| formula | theory | remark | result |
|---|---|---|---|
| In$_x$Ga$_{1-x}$As (x = 0.9375)/In$_x$Al$_{1-x}$As (x = 0.625) heterostructure, pseudomorphic on In$_{0.75}$Al$_{0.25}$As(001) | HSE06 + spin-orbit coupling | - | ΔE$_c$ (In$_{0.625}$Al$_{0.375}$As relative to In$_{0.9375}$Ga$_{0.0625}$As) 0.497 eV; ΔE$_v$ (In$_{0.9375}$Ga$_{0.0625}$As relative to In$_{0.625}$Al$_{0.375}$As) 0.215 eV; theoretical energy gap of In$_{0.9375}$Ga$_{0.0625}$As 0.333 eV; theoretical energy gap of In$_{0.625}$Al$_{0.375}$As 1.04 eV |
| InAs$_{1-x}$Sb$_x$ (x = 0.0625)/AlAs$_{1-x}$Sb$_x$ (x = 0.4375) heterostructure, pseudomorphic on InAs(001) | HSE06 + spin-orbit coupling | - | ΔE$_c$ (AlAs$_{0.5625}$Sb$_{0.4375}$ relative to InAs$_{0.9375}$Sb$_{0.0625}$) 1.00 eV; ΔE$_v$ (InAs$_{0.9375}$Sb$_{0.0625}$ relative to AlAs$_{0.5625}$Sb$_{0.4375}$) 0.0770 eV; theoretical energy gap of InAs$_{0.9375}$Sb$_{0.0625}$ 0.212 eV; theoretical energy gap of AlAs$_{0.5625}$Sb$_{0.4375}$ 1.29 eV |
| Zn0.5625Cd0.4375Te/MgSe0.375Te0.625 on Zn0.625Cd0.375Te(001) | HSE06 + spin-orbit coupling | - | ΔE$_c$ (MgSe$_{0.375}$Te$_{0.625}$ relative to Zn$_{0.5625}$Cd$_{0.4375}$Te) 0.383 eV; ΔE$_v$ (Zn$_{0.5625}$Cd$_{0.4375}$Te relative to MgSe$_{0.375}$Te$_{0.625}$) 0.875 eV; theoretical energy gap of Zn$_{0.5625}$Cd$_{0.4375}$Te 1.59 eV; theoretical energy gap of MgSe$_{0.375}$Te$_{0.625}$ 2.85 eV |
| In0.75Ga0.25As/In0.1875Al0.8125As0.5Sb0.5 on In0.625Al0.375As(001) | HSE06 + spin-orbit coupling | - | ΔE$_c$ (In$_{0.1875}$Al$_{0.8125}$As$_{0.5}$Sb$_{0.5}$ relative to In$_{0.75}$Ga$_{0.25}$As) 1.16 eV; ΔE$_v$ (In$_{0.75}$Ga$_{0.25}$As relative to In$_{0.1875}$Al$_{0.8125}$As$_{0.5}$Sb$_{0.5}$) -0.0321 eV; theoretical energy gap of In$_{0.75}$Ga$_{0.25}$As 0.435 eV; theoretical energy gap of In$_{0.1875}$Al$_{0.8125}$As$_{0.5}$Sb$_{0.5}$ 1.56 eV |
| In$_x$Ga$_{1-x}$As (x = 0.3125)/In$_{0.4375}$Al$_{0.5625}$As$_{0.5}$P$_{0.5}$ heterostructure, pseudomorphic on In$_{0.2}$Ga$_{0.8}$As(001) | HSE06 + spin-orbit coupling | - | ΔE$_c$ (In$_{0.4375}$Al$_{0.5625}$As$_{0.5}$P$_{0.5}$ relative to In$_{0.3125}$Ga$_{0.6875}$As) 0.592 eV; ΔE$_v$ (In$_{0.3125}$Ga$_{0.6875}$As relative to In$_{0.4375}$Al$_{0.5625}$As$_{0.5}$P$_{0.5}$) 0.554 eV; theoretical energy gap of In$_{0.3125}$Ga$_{0.6875}$As 0.826 eV; theoretical energy gap of In$_{0.4375}$Al$_{0.5625}$As$_{0.5}$P$_{0.5}$ 1.97 eV |
| In$_{0.3125}$Ga$_{0.6875}$As$_{0.5625}$Sb$_{0.4375}$/AlAs$_{1-x}$Sb$_x$ (x = 0.0625) heterostructure, pseudomorphic on In$_{0.25}$Al$_{0.75}$As(001) | HSE06 + spin-orbit coupling | - | ΔE$_c$ (AlAs$_{0.9375}$Sb$_{0.0625}$ relative to In$_{0.3125}$Ga$_{0.6875}$As$_{0.5625}$Sb$_{0.4375}$) 0.230 eV; ΔE$_v$ (In$_{0.3125}$Ga$_{0.6875}$As$_{0.5625}$Sb$_{0.4375}$ relative to AlAs$_{0.9375}$Sb$_{0.0625}$) 1.05 eV; theoretical energy gap of In$_{0.3125}$Ga$_{0.6875}$As$_{0.5625}$Sb$_{0.4375}$ 0.466 eV; theoretical energy gap of AlAs$_{0.9375}$Sb$_{0.0625}$ 1.75 eV |
| La$_x$Y$_{1-x}$LuO$_3$ (x = 0.5)/SrSnO$_3$ heterostructure, pseudomorphic on La$_{0.5}$Bi$_{0.5}$In$_{0.5}$Lu$_{0.5}$O$_3$(001) | a dielectric-dependent hybrid + spin-orbit coupling | this method failed a lab check: barrier for electrons | ΔE$_c$ (SrSnO$_3$ relative to La$_{0.5}$Y$_{0.5}$LuO$_3$) -3.50 eV |
| BiGaO$_3$/NaSbO$_3$ heterostructure, pseudomorphic on NdGaO$_3$(001) | a dielectric-dependent hybrid + spin-orbit coupling | this method failed a lab check: barrier for electrons | ΔE$_c$ (NaSbO$_3$ relative to BiGaO$_3$) -1.54 eV |
| In0.4375Al0.3125Ga0.25As/GaAs0.0625Sb0.9375 on InP(001) | HSE06 + spin-orbit coupling | - | ΔE$_c$ (GaAs$_{0.0625}$Sb$_{0.9375}$ relative to In$_{0.4375}$Al$_{0.3125}$Ga$_{0.25}$As) 0.557 eV; ΔE$_v$ (In$_{0.4375}$Al$_{0.3125}$Ga$_{0.25}$As relative to GaAs$_{0.0625}$Sb$_{0.9375}$) -0.962 eV; theoretical energy gap of In$_{0.4375}$Al$_{0.3125}$Ga$_{0.25}$As 1.09 eV; theoretical energy gap of GaAs$_{0.0625}$Sb$_{0.9375}$ 0.688 eV |
| interface of sodium antimonate with BiSc0.5Al0.5O3 on LaAl0.5Sc0.5O3(001) | a dielectric-dependent hybrid + spin-orbit coupling | this method failed a lab check: barrier for electrons | ΔE$_c$ (BiSc0.5Al0.5O3 relative to NaSbO3) 1.55 eV |
| AgNbO$_3$/NaNbO$_3$ heterostructure, pseudomorphic on SrTiO$_3$(001) | a dielectric-dependent hybrid + spin-orbit coupling | this method failed a lab check: barrier for electrons | ΔE$_c$ (NaNbO$_3$ relative to AgNbO$_3$) 0.293 eV |
| GaAs0.1875Sb0.8125/In0.5625Al0.4375As on In0.375Ga0.625As(001) | HSE06 + spin-orbit coupling | - | ΔE$_c$ (In$_{0.5625}$Al$_{0.4375}$As relative to GaAs$_{0.1875}$Sb$_{0.8125}$) -0.324 eV; ΔE$_v$ (GaAs$_{0.1875}$Sb$_{0.8125}$ relative to In$_{0.5625}$Al$_{0.4375}$As) 0.965 eV; theoretical energy gap of GaAs$_{0.1875}$Sb$_{0.8125}$ 0.679 eV; theoretical energy gap of In$_{0.5625}$Al$_{0.4375}$As 1.32 eV |